1. gas-phase ion-pair formation e⁻ + V(NEtMe)4 → V(NEtMe)3⁻ + NEtMe⁺ (rearranged) + e⁻: PBE0-D3(BJ)//ωB97X-D3(BJ) (remark: not checked against measurements) 0 K thermochemical threshold energy 7.42 eV
2. alpha-quartz SiO2, fluorine at the oxygen position paired with arsenic at the silicon position, in its lowest form at each charge: HSE06 (remark: it may have changed its form; not checked against measurements) formation enthalpy change of the defect in charge state -2 with +2% equibiaxial strain in the (001) plane, Fermi energy at the valence-band edge -226 meV
3. β-Si3N4, manganese at the silicon position, net spin 4 μB at charge -1 and 5 μB at charge -2: HISS total mass-weighted distortion ΔQ (-1/-2) 1.05 amu^½ Å, maximum ionic displacement between the -1 and -2 charge states 0.12 Å
4. monoclinic HfO2, interstitial hydrogen atom, charge +1, C1 symmetry: RPBE at r2SCAN's lattice length of the defect's H-O bond 0.984 Å, H···O distance from the defect H atom to the nearest acceptor it points toward 1.926 Å